{"compound": "the reaction Rh(CH2CHCHCH2)(Cp)* → Rh(CH2CHCHCH)(Cp)* + H* on Rh(100)", "method": "harmonic transition-state theory on optB88-vdW//rev-vdW-DF2", "remark": "the same calculation in rev-vdW-DF2 missed its lab check on barriers; an adsorbate's ring lies on the surface, and has nearly left its metal; it probably has a faster way to split", "log10 of the forward rate constant in s⁻¹ (200 °C)": 5.8, "log10 of the forward rate constant in s⁻¹ (300 °C)": 7.1, "log10 of the forward rate constant in s⁻¹ (400 °C)": 8.0, "log10 of the backward rate constant in s⁻¹ (300 °C, per site at unit coverages)": 3.7}